Computed values

- HgB4O7 [Pmn21], Al substituting for Hg, 1 in 4: TM (remark: doubtful: it includes the strain energy of another functional's geometry) energy of substitution -2.76 eV
- CaAgBi [Pnma, #62]: HSE calculated bandgap 0.00 eV
- Ti2CrRh [P4/mmm, #123]: HSE (remark: doubtful: it includes the strain energy of another functional's geometry) formation energy from the elements -0.33 eV/atom
- BaGe2As2 [P42mc, #105], selenium dopant on an arsenic site, 1/16 substitution: HSE calculated largest eigenvalue gap in the neighborhood of the Fermi level 0.677 eV, calculated electronic gap between occupied and empty levels 0.000 eV
- MgPb4S4Se [C2/m, #12]: HSE lattice constant a 13.78 Å, b-axis lattice constant 4.142 Å, c 10.32 Å, ρ_calc 6.888 g/cm3, average nearest-neighbor distance 2.759 Å, conventional-cell β 119.8 degrees
- Li2TeI6, neutral vacant tellurium site in a sheet, calculated in a cell of 63 atoms: r²SCAN net spin magnetisation per cell 2 μ_B, maximum spin magnetic moment on a single atom 0.178 μ_B
- Sc5AsSe4 [Immm, #71], (100) surface plane, t_film = 3.8 Å: GGA-PBEsol density of states within about 0.2 eV of the Fermi energy 0.934 states/eV per atom
- Cu2CdGeSeTe3 [Cm, #8], (010) surface plane, t_film = 8.5 Å: N12 (remark: doubtful: it includes the strain energy of another functional's geometry) surface energy γ 0.34 J/m2
- Ni3AuSb8 [R-3, #148]: PET-OMat-S (machine-learned potential) bulk modulus 84 GPa
- MoIr3 [P63/mmc, #194], tantalum dopant on a molybdenum site, 1/6 substitution: GGA-PBEsol energy of substitution -1.31 eV
- Al3As2Sb [P63mc]: GGA-PBEsol bulk modulus 64 GPa
- CaNiGe [P4/nmm], (100) surface, 12.4 Å film: r²SCAN average nearest-neighbor distance 2.527 Å, z_max − z_min of the slab's atomic positions 10.71 Å, closest atom–atom distance 2.309 Å
- NaCuF3 (sodium copper trifluoride) [Pnma, #62], (001) surface plane, t_film = 5.4 Å: PBEsol+DMFT largest long-lived d-shell local moment in the paramagnetic state 0.964 μ_B, maximum instantaneous local moment of a d shell 0.986 μ_B
- SrRuGa [P4/nmm, #129], (101) surface plane, t_film = 3.8 Å: GGA-PBEsol work function 3.03 eV
- Hf5Te4 [I4/m, #87], molybdenum dopant on a hafnium site (12-fold site), 1/15 substitution: GGA-PBEsol density of states within about 0.4 eV of the Fermi energy 0.494 states/eV per atom
- NiSe2 [P-3m1], sheet, 3 layers: r²SCAN work function 5.21 eV